According to DFT-LDA, Te substituting for I (3-fold site) in PtPbBi6I12 [R-3] (1 in 24) has a computed maximum gap around the Fermi energy of 1.009 eV and a computed occupied-unoccupied gap of 0.000 eV.
At the B1WC level, ZrTi2H4 [Fd-3m, no. 227] (remark: doubtful) shows a computed maximum gap around the Fermi energy of 0.408 eV and a computed occupied-unoccupied gap of 0.408 eV.
At the r2SCAN+rVV10 level, K2Pb2Ge2O7 [P-3, no. 147] shows a computed maximum gap around the Fermi energy of 3.440 eV and a computed occupied-unoccupied gap of 3.440 eV.
At the mBEEF level, Ge substituting for O in alpha-Ga2O3 [R-3c] (1 in 24) shows a computed maximum gap around the Fermi energy of 1.619 eV and a computed occupied-unoccupied gap of 1.619 eV. When undoped Ga2O3 (α, corundum, R-3c) is measured, the band gap is 5.1 eV.
At the r2SCAN+D3(BJ)-ATM level, Ba substituting for Cs (site 2 of 2) in Cs3As2Cl9 [P-3m1] (1 in 6) (remark: doubtful) shows a computed maximum gap around the Fermi energy of 1.316 eV.
According to HSE06 hybrid DFT, Ga7AlP4As4 [P3m1] has a computed maximum gap around the Fermi energy of 1.723 eV and a computed occupied-unoccupied gap of 1.723 eV.
According to r2SCAN+D3(BJ)-ATM, Sn substituting for P in LiPVO4F [P-1] (1 in 4) has a computed maximum gap around the Fermi energy of 1.106 eV and a computed occupied-unoccupied gap of 0.427 eV.
According to HSE06 hybrid DFT, Ir_Os in OsSbTe [P2_1/c, no. 14] (on 1 of 16 sublattice sites) has a computed maximum gap around the Fermi energy of 0.838 eV and a computed occupied-unoccupied gap of 0.000 eV.